[r2SCAN+rVV10] Na6P4O10·4H2O (space group P-1, no. 2): calculated band gap = 4.05 eV
[optB86b-vdW] W4Sb2Se11 (space group P1, no. 1): calculated band gap = 1.05 eV
[r2SCAN+U] Cu2Ni2O5 (space group C2/m, no. 12): calculated band gap = 0.36 eV
[r2SCAN+U] pyrochlore ferric fluoride: calculated band gap = 3.59 eV
[HSE06] Ge2TcO6 (space group Pnnm, no. 58): calculated band gap = 2.85 eV
[r2SCAN] Sm4EuNi3C (space group C2/m, no. 12) (remark: 4f levels left out): calculated band gap = 0.00 eV
[r2SCAN] YCu3O6 (space group P63mc, no. 186): calculated band gap = 0.91 eV
[r2SCAN] Co3ZnGa3 (space group Pnma): calculated band gap = 0.00 eV
[HSE06] Cs2SrTe2 (space group Ibam): calculated band gap = 2.77 eV
[r2SCAN] Cr3Mn3In2 (space group P4/mmm, no. 123): calculated band gap = 0.00 eV
[r2SCAN] NaSrGeNbO6 (space group R3, no. 146): calculated band gap = 3.59 eV
[r2SCAN] SrZrO3 (space group R-3): calculated band gap = 5.37 eV
[optB86b-vdW] BiInTe (space group P-3m1, no. 164): calculated band gap = 0.00 eV
[r2SCAN] Cm6NiTe2 (space group P-62m, no. 189): calculated band gap = 0.00 eV
[r2SCAN] RuIr11 (space group P-3m1, no. 164): calculated band gap = 0.00 eV
[r2SCAN] La3NiO4 (space group R-3m, no. 166): calculated band gap = 0.00 eV